HSE06 on r2SCAN geometries predicts that an O atom (bonded to 1 In, 1 Ga and 1 Zn; 3.70 Å from the defect) at interstitial H (charge -1; as H on metal; nearest metals Ga at 1.5 Å, Ga at 2.5 Å, In at 2.6 Å, In at 3.0 Å and In at 3.1 Å) in amorphous mixed oxide of indium, gallium and zinc in the atomic proportions 2:2:1 (remark: such values missed their lab check; a learned potential made the glass; usually not the lowest form at this charge; includes a lasting rearrangement of the glass) has a C_Q(¹⁷O) of 5.27 MHz.
r2SCAN+rVV10//rev-vdW-DF2 gives SiClF_ad → SiF_ad + Cl_ad on IrSi (011) (Si-terminated, axes b < a < c) (remark: not checked against measurements) a reaction energy E$_{rxn}$, non-interacting separate adsorbates of 0.06 eV.
optB88-vdW//rev-vdW-DF2 predicts that the reaction chain-C6* → 2 CCC* on Si-terminated PtSi(011) (axes b < a < c) (chain-C6: a chain of bare carbon atoms) (remark: the same calculation in rev-vdW-DF2 missed its lab check) has an activation barrier relative to the adsorbed reactant of 1.96 eV.
DFT-LDA gives a periodic (110) heterostructure of alternating SrTiO$_{3}$ and BaTiO$_{3}$ perovskite layers (3 and 1 cation planes in turn, stress-free, space group Pm, pseudocubic axes a ≤ b) (remark: not checked against measurements; functionals disagree on how polar it is; omits the quantum motion that keeps real SrTiO3 non-polar) an average Ti polar off-centering along a of 0.029 Å, a mean Ti polar displacement along the b axis of 0.029 Å and a polar displacement parallel to c averaged over titanium sites of 0.026 Å.
B3LYP-D4/C-PCM with no outer waters predicts that aqueous [Co(C6H5O7)(H2O)3] (octahedral, singlet, ligand bound by 1 alcohol O and 2 carboxyl O, protonated at carboxyl O; ligand, in any protonation state: citrate) has a maximum harmonic frequency ω$_{max}$ of 3796 cm⁻¹.
transition-state theory on CCSD(T)//PBE0-D3(BJ) gives the gas-phase reaction GaCl2(OMe) → GaHCl2 + HCHO (remark: not checked against measurements) a log10 of the high-pressure-limit unimolecular rate constant k∞ in s⁻¹ at 200 °C of -5.7, a log10 of the high-pressure-limit unimolecular rate constant k∞ in s⁻¹ at 300 °C of -2.5 and a log10 of the high-pressure-limit unimolecular rate constant k∞ in s⁻¹ at 400 °C of -0.1.
ωB97M-V/SMD//B3LYP-D4 with 12 explicit outer waters predicts that the ligand substitution reaction [In(H$_{2}$O)$_{6}$]³⁺ + C$_{3}$H$_{10}$N$_{2}$ → [In(C$_{3}$H$_{11}$N$_{2}$)(OH)(H$_{2}$O)$_{4}$]³⁺ + H$_{2}$O in water (ligand, in any protonation state: 1,3-diaminopropane) (remark: this method missed its lab check; the method's mean absolute error on like measurements is 1.8 log units) has a log10 of the association constant at 25 °C of 12.2 and a standard reaction free energy ΔG° at 25 °C of -69.7 kJ/mol.
optB88-vdW//r2SCAN+rVV10 gives AlCl3 adsorbed on a-SiO$_{2}$ (4.1 OH/nm²) (1.45 nm² periodic slab model) (remark: not checked against measurements; one patch of a glass that a learned potential made; the reference surface relaxed to a lower form; the slab has a lower form) a non-dissociative adsorption energy (negative if bound) of -1.81 eV.
r2SCAN+rVV10 predicts that the reaction Hf(OtBu)4 → C16H35HfO4* + H* (by C-H scission; Hf(OtBu)4 = tetrakis(tert-butoxo)hafnium) at a full inhibitor layer of pyridine (bound by pyridine → pyridine*; 2.5 per nm²), less one molecule per cell, on clean ruthenium (0001) surface (1.57 nm² periodic slab model) has an interatomic distance between the reacting carbon and hydrogen atoms at the transition state of 1.55 Å, an interatomic distance between the reacting hydrogen and ruthenium atoms at the transition state of 1.70 Å and an interatomic distance between the reacting carbon and ruthenium atoms at the transition state of 2.29 Å.
PBEsol on rescaled r2SCAN geometries predicts that a free-standing 0.8 nm diameter [110] nanowire of TaAs [I4$_{1}$md] (14 atoms/cell, cell formula Ta$_{7}$As$_{7}$) (remark: partly reconstructed from the ideal cut) has a density of states at the Fermi level of 0.162 states/(eV atom).
HSE06 on r2SCAN geometries predicts that an O atom (bonded to 2 In and 1 Zn at 1.95 to 2.08 Å) in InGaZnO$_{4}$ with an amorphous structure (quenched structure 7, no defects) (remark: such values missed their lab check; a learned potential made the glass) has a C_Q(¹⁷O) of 5.01 MHz.
HSE06 on r2SCAN geometries predicts that a Ga atom (bonded to 5 O; 2.54 Å from the defect) at an O vacancy holding two H (charge +2; as one H on metal and a hydroxyl; the missing O was bonded to 1 Ga and 3 Zn; nearest metals Ga at 1.7 Å, Zn at 2.1 Å, Zn at 2.2 Å, Zn at 2.7 Å and Ga at 3.0 Å) in amorphous mixed oxide of indium, gallium and zinc in the atomic proportions 1:3:2 (remark: such values missed their lab check; a learned potential made the glass; includes a lasting rearrangement of the glass) has a ⁷¹Ga C_Q of 19.6 MHz.